Relaxed structures from a DFT study of Ta on Hf's site beside a vacancy of S in free-standing monolayer 1T-HfS2

They can include metastable forms and reference structures, such as a clean host or a free molecule. Learned potentials proposed many of the starting structures, and made any amorphous part.

A slab (Hf35S71Ta, charge +1), relaxed in HSE06:
107
Lattice="21.8967 0 0 -10.9484 18.9631 0 0 0 19" pbc="T T F"
S 10.947 16.724 7.916
S 3.803 4.287 8.008
S 18.094 4.286 8.013
S -0.001 4.141 8.124
S -1.85 7.382 8.144
S 1.849 7.382 8.143
S 9.124 1.05 8.202
S 12.775 1.05 8.205
S 5.473 1.055 8.167
S 16.424 1.055 8.174
S 7.325 4.216 8.195
S 10.95 4.211 8.21
S 14.573 4.215 8.199
S 5.505 7.385 8.182
S 9.132 7.364 8.212
S 12.766 7.363 8.213
S 16.393 7.384 8.185
S -3.664 10.54 8.189
S 0 10.543 8.171
S 3.664 10.541 8.19
S 7.309 10.529 8.193
S 10.949 10.501 8.187
S 14.588 10.528 8.192
S -5.489 13.693 8.187
S -1.83 13.694 8.194
S 1.831 13.694 8.196
S 5.489 13.694 8.191
S 9.13 13.669 8.173
S 12.766 13.668 8.171
S -7.33 16.837 8.162
S -3.661 16.845 8.184
S 0.001 16.848 8.199
S 3.662 16.846 8.19
S 7.329 16.838 8.168
S 1.649 1.006 8.276
S 20.246 1.006 8.279
Hf 2.077 3.304 9.276
Hf 19.82 3.304 9.28
Ta 10.949 18.499 9.401
Hf 0 6.335 9.517
Hf 5.565 3.136 9.624
Hf 9.147 3.15 9.636
Hf 12.75 3.15 9.64
Hf 16.333 3.136 9.631
Hf 7.322 6.328 9.648
Hf 3.708 6.414 9.609
Hf 18.19 6.414 9.612
Hf -1.824 9.503 9.59
Hf 1.824 9.503 9.589
Hf 5.511 9.526 9.627
Hf 9.129 9.487 9.643
Hf 12.768 9.486 9.643
Hf 16.386 9.526 9.627
Hf 10.948 12.621 9.593
Hf -3.662 12.652 9.629
Hf 0 12.655 9.625
Hf 3.662 12.652 9.632
Hf 7.326 12.672 9.63
Hf 14.571 12.673 9.627
Hf -5.516 15.795 9.607
Hf -1.836 15.796 9.628
Hf 1.836 15.796 9.631
Hf 5.516 15.795 9.614
Hf 9.197 15.758 9.635
Hf 12.699 15.759 9.632
Hf -7.328 18.935 9.557
Hf -3.66 18.932 9.602
Hf 0 18.941 9.625
Hf 3.66 18.932 9.608
Hf 7.329 18.935 9.564
Hf 10.949 6.331 9.659
Hf 14.575 6.328 9.651
S 3.561 2.166 10.916
S 18.337 2.166 10.921
S -1.825 5.164 10.901
S 1.826 5.163 10.898
S 5.458 5.26 11.033
S 16.439 5.261 11.038
S 0 8.374 11
S 3.637 8.425 11.049
S -1.824 11.574 11.046
S 1.823 11.573 11.047
S -3.672 14.756 11.05
S -9.197 17.935 10.97
S -5.528 17.923 11.029
S 5.529 17.923 11.035
S 9.201 17.935 10.973
S 7.289 2.087 11.068
S 10.947 2.09 11.076
S 14.607 2.087 11.073
S 9.121 5.252 11.08
S 12.775 5.253 11.082
S -3.637 8.426 11.05
S 7.295 8.429 11.073
S 10.949 8.425 11.084
S 14.602 8.43 11.074
S -5.479 11.593 11.062
S 5.479 11.592 11.064
S 9.128 11.586 11.06
S 12.77 11.587 11.059
S -0.001 14.747 11.06
S 10.949 14.694 11.08
S -7.324 14.762 11.069
S 3.671 14.755 11.054
S 7.326 14.761 11.073
S -1.843 17.906 11.055
S 1.841 17.906 11.059

A slab (Hf35S71Ta, charge +1), relaxed in HSE06:
107
Lattice="21.8967 0 0 -10.9484 18.9631 0 0 0 19" pbc="T T F"
S 3.809 4.289 7.944
S 18.072 4.301 7.948
S 10.975 16.665 7.927
S -0.007 4.158 8.042
S 5.461 1.048 8.124
S 16.432 1.054 8.133
S -1.859 7.387 8.086
S 1.852 7.389 8.079
S 5.51 7.384 8.141
S -3.672 10.537 8.148
S 0 10.548 8.114
S 3.668 10.543 8.137
S 9.138 13.645 8.137
S -1.83 13.701 8.149
S 1.831 13.701 8.148
S -7.325 16.825 8.124
S -3.658 16.85 8.142
S 3.663 16.849 8.145
S 7.311 16.846 8.102
S 1.651 1.027 8.162
S 20.22 1.048 8.153
S 9.118 1.052 8.169
S 12.771 1.055 8.17
S 7.326 4.219 8.156
S 10.947 4.218 8.184
S 14.567 4.222 8.166
S 9.136 7.368 8.193
S 12.762 7.369 8.203
S 16.381 7.388 8.153
S 7.316 10.525 8.166
S 10.954 10.509 8.187
S 14.58 10.522 8.177
S -5.491 13.685 8.161
S 5.49 13.701 8.151
S 12.774 13.66 8.154
S -0.001 16.853 8.157
Hf 2.068 3.294 9.187
Hf 19.807 3.307 9.192
Ta 10.881 18.533 9.271
Hf 0.002 6.33 9.445
Hf -1.813 9.503 9.533
Hf 1.827 9.504 9.533
Hf -7.383 18.949 9.496
Hf 7.406 18.931 9.529
Hf 5.556 3.134 9.567
Hf 9.144 3.145 9.602
Hf 12.749 3.14 9.606
Hf 16.332 3.121 9.577
Hf 7.313 6.328 9.617
Hf 10.943 6.322 9.645
Hf 14.573 6.318 9.635
Hf 3.699 6.412 9.55
Hf 18.195 6.406 9.565
Hf 5.505 9.533 9.584
Hf 9.118 9.485 9.622
Hf 12.757 9.474 9.646
Hf 16.403 9.503 9.601
Hf 10.929 12.623 9.605
Hf 14.6 12.617 9.606
Hf -3.645 12.654 9.579
Hf 0.01 12.658 9.574
Hf 3.667 12.658 9.58
Hf 7.326 12.691 9.592
Hf 12.789 15.701 9.605
Hf -5.481 15.812 9.566
Hf -1.821 15.804 9.595
Hf 1.843 15.806 9.589
Hf 5.511 15.812 9.591
Hf 9.148 15.806 9.551
Hf -3.672 18.939 9.568
Hf 0.009 18.943 9.59
Hf 3.692 18.935 9.562
S -1.818 5.161 10.83
S 1.818 5.153 10.824
S 3.538 2.164 10.856
S 18.359 2.178 10.865
S 0.002 8.371 10.937
S -9.285 17.936 10.886
S 7.273 2.091 11.026
S 10.943 2.09 11.045
S 14.613 2.089 11.033
S 5.442 5.252 10.985
S 16.449 5.254 10.995
S -3.627 8.424 11.007
S 3.628 8.419 10.996
S 7.284 8.428 11.043
S -5.465 11.59 11.036
S -1.818 11.571 10.995
S 1.823 11.571 10.993
S 5.47 11.59 11.022
S 9.119 11.593 11.047
S 12.775 11.589 11.049
S 0.001 14.745 11.016
S 10.944 14.744 11.021
S -7.304 14.755 11.035
S -3.667 14.755 11.011
S 3.664 14.754 11.014
S 7.313 14.763 11.023
S -5.552 17.932 10.976
S -1.848 17.909 11.017
S 1.843 17.909 11.015
S 5.536 17.932 10.989
S 9.215 17.928 10.966
S 9.11 5.248 11.053
S 12.773 5.247 11.06
S 10.939 8.423 11.073
S 14.611 8.426 11.055

A slab (Hf35S71Ta, net moment 1 μB), relaxed in HSE06:
107
Lattice="21.8967 0 0 -10.9484 18.9631 0 0 0 19" pbc="T T F"
S 10.949 16.656 7.918
S 3.808 4.277 7.999
S 18.089 4.277 7.999
S 0 4.138 8.108
S -1.85 7.378 8.128
S 1.85 7.378 8.128
S 9.123 13.653 8.147
S 12.774 13.653 8.147
S 5.467 1.045 8.183
S 9.123 1.046 8.212
S 12.774 1.046 8.212
S 16.43 1.045 8.183
S 7.327 4.212 8.195
S 10.948 4.209 8.21
S 14.57 4.212 8.195
S 5.505 7.379 8.175
S 9.132 7.362 8.209
S 12.765 7.362 8.209
S 16.392 7.379 8.175
S -3.664 10.541 8.178
S 0 10.543 8.159
S 3.664 10.541 8.178
S 7.308 10.527 8.185
S 10.948 10.502 8.182
S 14.589 10.527 8.186
S -5.484 13.702 8.189
S -1.83 13.697 8.193
S 1.83 13.697 8.193
S 5.484 13.701 8.188
S -3.661 16.846 8.195
S 0 16.848 8.204
S 3.661 16.846 8.195
S -7.304 16.861 8.159
S 7.305 16.861 8.158
S 1.652 1.001 8.276
S 20.245 1.001 8.276
Hf 2.078 3.28 9.259
Hf 19.818 3.28 9.259
Ta 10.948 18.469 9.449
Hf 0 6.321 9.501
Hf 5.564 3.122 9.619
Hf 9.146 3.143 9.637
Hf 12.751 3.143 9.637
Hf 16.332 3.122 9.619
Hf 7.321 6.33 9.645
Hf 14.576 6.33 9.646
Hf 3.706 6.407 9.598
Hf 18.191 6.407 9.598
Hf -1.825 9.501 9.576
Hf 1.825 9.501 9.576
Hf 5.517 9.534 9.616
Hf 9.133 9.503 9.632
Hf 12.763 9.503 9.632
Hf 16.38 9.534 9.617
Hf -3.67 12.656 9.626
Hf 0 12.659 9.619
Hf 3.67 12.655 9.626
Hf 7.345 12.702 9.623
Hf 10.948 12.667 9.583
Hf 14.552 12.702 9.624
Hf -5.532 15.8 9.633
Hf -1.842 15.8 9.636
Hf 1.842 15.8 9.636
Hf 5.532 15.8 9.632
Hf 9.209 15.83 9.58
Hf 12.687 15.83 9.58
Hf -7.377 18.928 9.591
Hf -3.679 18.927 9.614
Hf 0 18.937 9.632
Hf 3.679 18.927 9.614
Hf 7.377 18.927 9.592
Hf 10.948 6.334 9.656
S 3.56 2.178 10.927
S 18.337 2.178 10.927
S -1.822 5.156 10.882
S 1.823 5.156 10.882
S 5.455 5.26 11.026
S 16.441 5.26 11.026
S -3.633 8.42 11.035
S 0 8.369 10.982
S 3.633 8.42 11.035
S -1.822 11.567 11.036
S 1.822 11.567 11.036
S 10.948 14.711 11.049
S -9.185 17.913 11.035
S -5.524 17.922 11.05
S 5.524 17.921 11.049
S 9.185 17.913 11.036
S 7.289 2.091 11.076
S 10.948 2.092 11.082
S 14.607 2.091 11.076
S 9.121 5.254 11.078
S 12.776 5.254 11.078
S 7.294 8.43 11.065
S 10.948 8.429 11.078
S 14.602 8.43 11.065
S -5.476 11.586 11.055
S 5.476 11.586 11.055
S 9.13 11.591 11.053
S 12.766 11.591 11.053
S -3.665 14.748 11.058
S 0 14.74 11.06
S 3.666 14.748 11.058
S -7.323 14.756 11.063
S 7.323 14.756 11.062
S -1.84 17.904 11.066
S 1.84 17.904 11.066

A slab (Hf35S71Ta, charge -1, net moment 2 μB), relaxed in r2SCAN+rVV10:
107
Lattice="21.7999 0 0 -10.8999 18.8793 0 0 0 19" pbc="T T F"
S 10.9 16.576 7.928
S 3.781 4.258 7.976
S 18.019 4.258 7.974
S 5.44 1.04 8.15
S 16.36 1.039 8.15
S 0.001 4.134 8.082
S -1.84 7.353 8.107
S 1.841 7.352 8.107
S 0 10.498 8.135
S 9.084 13.588 8.123
S 12.716 13.588 8.123
S -7.272 16.774 8.112
S 7.272 16.775 8.112
S 1.664 1.024 8.184
S 9.083 1.043 8.187
S 12.717 1.043 8.187
S 20.137 1.023 8.183
S 7.292 4.196 8.17
S 10.9 4.191 8.175
S 14.508 4.196 8.17
S 5.481 7.349 8.152
S 9.091 7.332 8.184
S 12.709 7.332 8.184
S 16.32 7.349 8.151
S -3.647 10.496 8.156
S 3.648 10.496 8.156
S 7.277 10.477 8.157
S 10.9 10.465 8.166
S 14.523 10.477 8.156
S -5.46 13.638 8.163
S -1.821 13.639 8.169
S 1.822 13.639 8.169
S 5.461 13.637 8.163
S -3.643 16.775 8.163
S 0 16.777 8.179
S 3.643 16.775 8.163
Hf 2.065 3.264 9.249
Hf 19.736 3.265 9.246
Ta 10.9 18.438 9.34
Hf 0 6.29 9.493
Hf 5.533 3.108 9.594
Hf 9.105 3.131 9.617
Hf 12.696 3.131 9.617
Hf 16.267 3.108 9.593
Hf 7.285 6.298 9.625
Hf 10.9 6.299 9.636
Hf 14.515 6.298 9.624
Hf 3.685 6.377 9.582
Hf 18.115 6.377 9.581
Hf -1.817 9.455 9.562
Hf 1.818 9.455 9.562
Hf 5.487 9.486 9.6
Hf 9.093 9.451 9.616
Hf 12.707 9.451 9.615
Hf 16.314 9.486 9.599
Hf -3.651 12.601 9.604
Hf 0 12.602 9.602
Hf 3.652 12.601 9.604
Hf 7.302 12.626 9.602
Hf 10.9 12.6 9.583
Hf 14.498 12.626 9.602
Hf -5.497 15.739 9.605
Hf -1.831 15.735 9.617
Hf 1.832 15.735 9.618
Hf 5.498 15.739 9.604
Hf 9.118 15.723 9.56
Hf 12.683 15.723 9.56
Hf -7.366 18.841 9.556
Hf 7.367 18.841 9.556
Hf -3.67 18.853 9.591
Hf 0 18.858 9.616
Hf 3.67 18.853 9.591
S 3.535 2.149 10.912
S 18.266 2.15 10.91
S -1.812 5.137 10.874
S 1.812 5.138 10.876
S 5.433 5.233 11.013
S 16.367 5.233 11.012
S 0 8.338 10.975
S -3.617 8.381 11.033
S 3.617 8.381 11.033
S -5.449 11.536 11.043
S -1.815 11.52 11.023
S 1.815 11.52 11.024
S 5.45 11.536 11.044
S 9.088 11.541 11.045
S 12.712 11.541 11.044
S -7.284 14.689 11.048
S -3.652 14.686 11.042
S 0 14.677 11.049
S 3.652 14.686 11.042
S 7.284 14.69 11.048
S 10.9 14.668 11.031
S -9.186 17.842 10.987
S -5.512 17.845 11.022
S -1.836 17.827 11.049
S 1.836 17.827 11.049
S 5.512 17.845 11.021
S 9.186 17.842 10.987
S 7.249 2.083 11.065
S 10.9 2.082 11.066
S 14.551 2.083 11.065
S 9.08 5.23 11.064
S 12.721 5.23 11.064
S 7.262 8.392 11.052
S 10.9 8.389 11.072
S 14.538 8.392 11.051

A slab (Hf35S71Ta, charge -1, net moment 4 μB), relaxed in r2SCAN+rVV10:
107
Lattice="21.7999 0 0 -10.8999 18.8793 0 0 0 19" pbc="T T F"
S 1.747 0.996 8.019
S 20.051 0.996 8.02
S -0.001 4.185 7.994
S 3.685 4.202 8.017
S 18.113 4.202 8.017
S 10.899 16.723 7.971
S 5.442 1.044 8.104
S 9.079 1.045 8.146
S 12.719 1.045 8.146
S 16.356 1.044 8.104
S 7.265 4.19 8.14
S 14.532 4.189 8.14
S -1.836 7.342 8.089
S 1.835 7.341 8.089
S 5.455 7.331 8.133
S 16.343 7.33 8.132
S -3.645 10.488 8.128
S -0.001 10.489 8.116
S 3.643 10.488 8.129
S 7.273 10.482 8.139
S 10.899 10.482 8.145
S 14.524 10.481 8.138
S -5.462 13.636 8.13
S -1.823 13.634 8.136
S 1.821 13.634 8.136
S 5.46 13.636 8.131
S 9.09 13.627 8.111
S 12.707 13.627 8.11
S -7.281 16.768 8.077
S -3.644 16.774 8.127
S -0.001 16.777 8.139
S 3.642 16.774 8.128
S 7.279 16.768 8.078
S 10.899 4.191 8.153
S 9.085 7.334 8.158
S 12.713 7.333 8.158
Hf 1.906 3.154 9.289
Hf 19.892 3.154 9.29
Ta 10.899 18.664 9.371
Hf 0 6.267 9.484
Hf -1.816 9.438 9.545
Hf 1.815 9.439 9.545
Hf 9.12 15.776 9.541
Hf 12.679 15.773 9.54
Hf -7.366 18.861 9.493
Hf 7.364 18.861 9.495
Hf 5.46 3.106 9.557
Hf 9.083 3.129 9.578
Hf 12.715 3.129 9.577
Hf 16.338 3.106 9.557
Hf -3.639 6.313 9.558
Hf 3.637 6.313 9.559
Hf 7.262 6.288 9.586
Hf 10.899 6.295 9.598
Hf 14.536 6.287 9.585
Hf 5.467 9.462 9.57
Hf 9.085 9.455 9.585
Hf 12.712 9.455 9.585
Hf 16.331 9.462 9.569
Hf -3.652 12.595 9.573
Hf -0.001 12.594 9.569
Hf 3.651 12.595 9.574
Hf 7.296 12.629 9.571
Hf 10.899 12.623 9.564
Hf 14.502 12.628 9.57
Hf -5.494 15.747 9.569
Hf -1.832 15.736 9.578
Hf 1.831 15.736 9.578
Hf 5.493 15.748 9.57
Hf -3.678 18.86 9.557
Hf -0.001 18.864 9.576
Hf 3.676 18.86 9.557
S 3.515 2.115 10.91
S 18.283 2.115 10.91
S -1.785 5.129 10.884
S 1.783 5.129 10.884
S 7.234 2.084 11.011
S 10.899 2.089 11.022
S 14.564 2.084 11.011
S 5.421 5.221 10.99
S 9.074 5.23 11.023
S 12.724 5.23 11.023
S 16.377 5.221 10.99
S -0.001 8.342 10.957
S -3.617 8.367 10.994
S 3.615 8.367 10.995
S 7.258 8.387 11.019
S 10.899 8.39 11.029
S 14.54 8.387 11.018
S -5.454 11.535 11.008
S -1.817 11.521 10.994
S 1.815 11.521 10.994
S 5.452 11.535 11.009
S 9.087 11.549 11.016
S 12.712 11.549 11.015
S -7.29 14.705 11.005
S -3.652 14.688 11.005
S -0.001 14.678 11.007
S 3.65 14.688 11.006
S 7.288 14.705 11.006
S 10.9 14.709 11.007
S -5.509 17.847 10.978
S -1.835 17.828 11.007
S 1.832 17.828 11.007
S 5.507 17.847 10.979
S -9.177 17.893 10.961
S 9.175 17.893 10.962

A slab (Hf35S71Ta, charge -1), relaxed in HSE06:
107
Lattice="21.8967 0 0 -10.9484 18.9631 0 0 0 19" pbc="T T F"
S 11.041 16.676 7.858
S 3.804 4.275 7.959
S 18.09 4.279 7.999
S -0.015 4.153 8.09
S -1.855 7.381 8.13
S 1.843 7.386 8.113
S 5.501 7.383 8.141
S 7.308 10.537 8.146
S 10.958 10.498 8.143
S 12.788 13.648 8.127
S 9.134 13.666 8.086
S -7.301 16.84 8.138
S 7.277 16.838 8.113
S 1.624 1.002 8.227
S 5.465 1.038 8.151
S 9.121 1.035 8.197
S 12.773 1.039 8.203
S 16.436 1.038 8.171
S 20.238 1.024 8.239
S 7.327 4.208 8.16
S 10.951 4.203 8.186
S 14.576 4.208 8.188
S 9.135 7.357 8.17
S 12.774 7.358 8.191
S 16.397 7.378 8.174
S -3.661 10.54 8.185
S -0.002 10.549 8.161
S 14.598 10.524 8.174
S 3.659 10.551 8.163
S -5.48 13.691 8.186
S -1.828 13.695 8.2
S 1.83 13.7 8.194
S 5.484 13.715 8.18
S -3.659 16.836 8.189
S 0.001 16.84 8.207
S 3.665 16.841 8.199
Hf 2.067 3.263 9.205
Hf 19.805 3.265 9.265
Ta 10.805 18.443 9.399
Hf 0 6.312 9.495
Hf 10.92 12.697 9.538
Hf 9.241 15.928 9.534
Hf -7.422 18.925 9.531
Hf 5.554 3.116 9.577
Hf 9.144 3.137 9.606
Hf 12.758 3.131 9.616
Hf 16.346 3.083 9.607
Hf 7.318 6.335 9.604
Hf 10.948 6.334 9.624
Hf 14.578 6.317 9.64
Hf 3.703 6.409 9.564
Hf 18.191 6.396 9.607
Hf -1.817 9.499 9.581
Hf 1.835 9.508 9.57
Hf 9.13 9.52 9.58
Hf 12.752 9.508 9.615
Hf 16.383 9.523 9.619
Hf 5.524 9.557 9.583
Hf -3.665 12.66 9.632
Hf 0.015 12.665 9.631
Hf 3.695 12.679 9.624
Hf 14.557 12.679 9.619
Hf 7.37 12.756 9.586
Hf -5.552 15.805 9.617
Hf -1.838 15.8 9.643
Hf 1.87 15.804 9.644
Hf 12.647 15.772 9.578
Hf -3.687 18.921 9.595
Hf 0.017 18.93 9.624
Hf 3.726 18.918 9.603
Hf 7.482 18.858 9.592
Hf 5.59 15.827 9.657
S 3.552 2.17 10.882
S 18.339 2.17 10.923
S 1.831 5.141 10.851
S -1.817 5.159 10.883
S -9.252 17.908 10.942
S 7.279 2.095 11.045
S 5.456 5.257 10.987
S 9.116 5.255 11.043
S 16.437 5.253 11.021
S -3.634 8.419 11.039
S 0.008 8.369 10.978
S 3.645 8.415 11.012
S 7.3 8.432 11.024
S 10.937 8.429 11.046
S -1.821 11.566 11.042
S 1.83 11.564 11.035
S 5.495 11.588 11.033
S 9.132 11.593 11.013
S 12.756 11.587 11.027
S 10.932 14.691 11.039
S -5.554 17.933 11.019
S 10.942 2.097 11.063
S 14.604 2.09 11.068
S 12.765 5.252 11.059
S 14.594 8.427 11.054
S -5.48 11.583 11.057
S -7.336 14.75 11.054
S -0.001 14.743 11.066
S 3.666 14.743 11.068
S -3.673 14.751 11.056
S 7.342 14.758 11.063
S -1.851 17.912 11.057
S 1.841 17.911 11.063
S 5.527 17.923 11.053
S 9.17 17.93 11.142

A slab (Hf35S71Ta, charge -1, net moment 4 μB), relaxed in HSE06:
107
Lattice="21.8967 0 0 -10.9484 18.9631 0 0 0 19" pbc="T T F"
S 1.742 0.995 8.04
S 20.154 0.995 8.04
S 0 4.219 7.989
S 3.71 4.231 8.025
S 18.187 4.23 8.025
S 10.948 16.765 7.958
S 5.463 1.048 8.131
S 16.434 1.048 8.132
S -1.845 7.383 8.106
S 1.844 7.383 8.106
S 0 10.543 8.142
S 9.127 13.684 8.13
S 12.77 13.684 8.13
S -7.309 16.849 8.101
S 7.309 16.849 8.101
S 9.12 1.05 8.172
S 12.777 1.05 8.172
S 7.3 4.21 8.16
S 10.949 4.212 8.175
S 14.597 4.21 8.16
S 5.48 7.369 8.153
S 9.126 7.368 8.179
S 12.771 7.368 8.179
S 16.416 7.369 8.153
S -3.659 10.541 8.155
S 3.659 10.541 8.155
S 7.304 10.531 8.164
S 10.948 10.525 8.165
S 14.593 10.531 8.164
S -5.483 13.703 8.161
S -1.83 13.699 8.167
S 1.83 13.699 8.168
S 5.483 13.703 8.162
S -3.662 16.848 8.16
S 3.662 16.848 8.16
S 0 16.852 8.17
Hf 1.913 3.163 9.273
Hf 19.984 3.163 9.273
Ta 10.948 18.703 9.399
Hf 0 6.294 9.493
Hf 9.192 15.883 9.548
Hf 12.705 15.883 9.548
Hf -7.436 18.941 9.518
Hf 7.436 18.942 9.519
Hf 5.482 3.116 9.567
Hf 9.123 3.144 9.594
Hf 12.774 3.144 9.594
Hf 16.415 3.116 9.567
Hf -3.652 6.341 9.57
Hf 3.652 6.341 9.569
Hf 7.295 6.318 9.602
Hf 10.948 6.326 9.616
Hf 14.602 6.318 9.602
Hf -1.823 9.485 9.564
Hf 1.824 9.485 9.565
Hf 5.495 9.509 9.589
Hf 9.127 9.503 9.602
Hf 12.769 9.503 9.602
Hf 16.402 9.509 9.589
Hf -3.671 12.657 9.6
Hf 0 12.655 9.595
Hf 3.672 12.657 9.6
Hf 7.339 12.702 9.592
Hf 10.948 12.694 9.567
Hf 14.558 12.702 9.592
Hf -5.533 15.824 9.603
Hf -1.843 15.811 9.605
Hf 1.843 15.811 9.606
Hf 5.534 15.824 9.603
Hf -3.705 18.944 9.577
Hf 3.705 18.944 9.578
Hf 0 18.95 9.598
S 3.522 2.139 10.91
S 18.374 2.14 10.911
S -1.788 5.147 10.88
S 1.788 5.147 10.88
S 7.265 2.1 11.023
S 10.948 2.104 11.037
S 14.631 2.1 11.024
S 5.443 5.246 10.997
S 16.454 5.246 10.998
S 9.114 5.256 11.036
S 12.782 5.256 11.036
S -3.632 8.403 11.006
S 0 8.379 10.967
S 3.632 8.403 11.006
S 7.292 8.424 11.031
S 10.948 8.429 11.042
S 14.605 8.425 11.032
S -5.479 11.585 11.025
S -1.825 11.573 11.013
S 1.825 11.573 11.013
S 5.479 11.585 11.025
S 9.133 11.601 11.026
S 12.764 11.602 11.026
S 0 14.748 11.029
S -7.327 14.771 11.019
S -3.667 14.756 11.027
S 3.668 14.756 11.027
S 7.327 14.771 11.02
S 10.949 14.772 11.018
S -5.536 17.934 10.997
S -1.843 17.915 11.025
S 1.843 17.915 11.025
S 5.536 17.934 10.997
S -9.202 17.962 11.003
S 9.202 17.962 11.003

A slab (Hf35S71Ta, charge -1, net moment 2 μB), relaxed in HSE06:
107
Lattice="21.8967 0 0 -10.9484 18.9631 0 0 0 19" pbc="T T F"
S 10.949 16.686 7.942
S 0.001 4.249 7.957
S 3.712 4.247 8.038
S 18.187 4.246 8.033
S 1.704 0.997 8.092
S 16.446 1.048 8.149
S 20.195 0.997 8.089
S -1.848 7.399 8.095
S 1.85 7.399 8.098
S 0.001 10.555 8.14
S 9.124 13.662 8.136
S 12.772 13.662 8.136
S -7.309 16.848 8.114
S 7.31 16.846 8.111
S 5.451 1.049 8.155
S 9.116 1.051 8.193
S 12.779 1.05 8.19
S 7.295 4.207 8.18
S 10.947 4.209 8.194
S 14.6 4.207 8.174
S 5.489 7.376 8.162
S 9.126 7.362 8.195
S 12.769 7.363 8.192
S 16.408 7.377 8.157
S -3.664 10.549 8.156
S 3.664 10.548 8.159
S 7.305 10.527 8.177
S 10.948 10.513 8.176
S 14.591 10.528 8.175
S -5.486 13.705 8.171
S -1.832 13.708 8.175
S 1.832 13.707 8.174
S 5.485 13.703 8.17
S -3.664 16.854 8.176
S -0.001 16.858 8.186
S 3.664 16.853 8.172
Hf 1.896 3.195 9.277
Hf 20.001 3.195 9.275
Ta 10.948 18.597 9.358
Hf 0 6.317 9.478
Hf -7.444 18.932 9.543
Hf 7.443 18.932 9.538
Hf 5.474 3.122 9.591
Hf 9.12 3.146 9.615
Hf 12.776 3.146 9.611
Hf 16.423 3.122 9.584
Hf -3.649 6.346 9.561
Hf 3.648 6.346 9.566
Hf 7.292 6.319 9.618
Hf 10.948 6.324 9.634
Hf 14.605 6.318 9.612
Hf -1.825 9.494 9.56
Hf 1.825 9.494 9.563
Hf 5.492 9.507 9.601
Hf 9.125 9.497 9.617
Hf 12.771 9.497 9.615
Hf 16.405 9.508 9.597
Hf -3.671 12.659 9.607
Hf 0 12.661 9.598
Hf 3.671 12.659 9.607
Hf 7.336 12.692 9.605
Hf 10.948 12.677 9.578
Hf 14.56 12.692 9.604
Hf -5.534 15.821 9.614
Hf -1.844 15.814 9.619
Hf 1.844 15.814 9.617
Hf 5.533 15.822 9.611
Hf 9.184 15.85 9.557
Hf 12.712 15.85 9.558
Hf -3.71 18.947 9.596
Hf 3.71 18.947 9.591
Hf 0 18.953 9.617
S 3.501 2.146 10.913
S 18.394 2.145 10.908
S -1.778 5.173 10.876
S 1.776 5.173 10.879
S 7.259 2.102 11.043
S 14.639 2.103 11.037
S 5.433 5.254 11.011
S 16.464 5.253 11.005
S -3.626 8.409 11.005
S -0.001 8.39 10.961
S 3.626 8.41 11.009
S 7.289 8.424 11.048
S 14.609 8.423 11.043
S -5.475 11.585 11.034
S -1.824 11.578 11.016
S 1.823 11.579 11.017
S 5.475 11.587 11.036
S 9.131 11.595 11.04
S 12.766 11.594 11.039
S -7.323 14.763 11.033
S -3.668 14.757 11.038
S 0 14.751 11.039
S 3.669 14.758 11.037
S 7.323 14.764 11.032
S 10.948 14.75 11.03
S -9.22 17.94 11.005
S -5.544 17.933 11.014
S -1.846 17.918 11.042
S 1.848 17.918 11.039
S 5.544 17.934 11.01
S 9.218 17.941 11.003
S 10.95 2.106 11.055
S 9.112 5.257 11.054
S 12.787 5.256 11.051
S 10.949 8.426 11.058

A slab (Hf35S71Ta, charge -2, net moment 1 μB), relaxed in r2SCAN+rVV10:
107
Lattice="21.7999 0 0 -10.8999 18.8793 0 0 0 19" pbc="T T F"
S 10.899 16.578 7.922
S 3.779 4.257 7.971
S 18.019 4.257 7.97
S 5.44 1.039 8.144
S 16.359 1.039 8.144
S -0.001 4.133 8.071
S 5.479 7.347 8.143
S 16.319 7.347 8.142
S -1.843 7.35 8.095
S 1.841 7.351 8.096
S -3.648 10.495 8.136
S -0.001 10.499 8.123
S 3.647 10.495 8.137
S 7.275 10.477 8.147
S 10.899 10.461 8.15
S 14.523 10.477 8.146
S 9.084 13.587 8.113
S 12.714 13.587 8.112
S -7.271 16.775 8.102
S 7.27 16.775 8.102
S 1.664 1.024 8.176
S 9.082 1.042 8.184
S 12.717 1.042 8.184
S 20.134 1.024 8.176
S 7.292 4.194 8.155
S 10.899 4.19 8.172
S 14.506 4.194 8.155
S 9.09 7.329 8.174
S 12.708 7.329 8.174
S -5.461 13.637 8.152
S -1.822 13.639 8.158
S 1.821 13.639 8.159
S 5.46 13.637 8.153
S -3.643 16.777 8.157
S -0.001 16.779 8.165
S 3.642 16.777 8.157
Hf 2.065 3.262 9.246
Hf 19.734 3.261 9.246
Ta 10.9 18.44 9.334
Hf -0.001 6.293 9.483
Hf 5.536 3.111 9.589
Hf 9.105 3.129 9.616
Hf 12.694 3.129 9.616
Hf 16.262 3.111 9.589
Hf 7.286 6.294 9.618
Hf 10.899 6.295 9.631
Hf 14.513 6.294 9.617
Hf 3.686 6.374 9.573
Hf 18.113 6.374 9.572
Hf 9.091 9.445 9.606
Hf 12.707 9.445 9.606
Hf -1.818 9.453 9.551
Hf 1.816 9.453 9.551
Hf 5.484 9.483 9.59
Hf 16.314 9.483 9.589
Hf -3.65 12.599 9.593
Hf -0.001 12.6 9.59
Hf 3.648 12.599 9.594
Hf 7.3 12.623 9.593
Hf 10.899 12.593 9.573
Hf 14.498 12.623 9.592
Hf -5.494 15.737 9.596
Hf -1.83 15.736 9.611
Hf 1.829 15.736 9.612
Hf 5.493 15.737 9.597
Hf 9.116 15.721 9.552
Hf 12.683 15.721 9.553
Hf -7.366 18.842 9.552
Hf 7.364 18.842 9.552
Hf -3.67 18.854 9.591
Hf -0.001 18.859 9.616
Hf 3.668 18.854 9.591
S 3.532 2.148 10.915
S 18.266 2.148 10.915
S -1.811 5.138 10.869
S 1.81 5.138 10.869
S 5.432 5.234 11.012
S 16.367 5.234 11.011
S -0.001 8.337 10.974
S -3.619 8.38 11.023
S 3.617 8.38 11.024
S 14.538 8.39 11.05
S -5.451 11.534 11.033
S -1.815 11.519 11.014
S 1.814 11.519 11.015
S 5.45 11.535 11.035
S 9.087 11.538 11.036
S 12.712 11.538 11.036
S -7.284 14.686 11.039
S -3.652 14.682 11.043
S -0.001 14.673 11.043
S 3.65 14.683 11.044
S 7.283 14.687 11.039
S 10.899 14.664 11.025
S -9.187 17.838 10.982
S -5.513 17.843 11.018
S -1.838 17.825 11.048
S 1.836 17.825 11.048
S 5.512 17.843 11.018
S 9.186 17.839 10.982
S 7.248 2.079 11.064
S 10.899 2.08 11.078
S 14.551 2.079 11.064
S 9.08 5.23 11.062
S 12.719 5.23 11.062
S 7.26 8.39 11.051
S 10.899 8.388 11.064
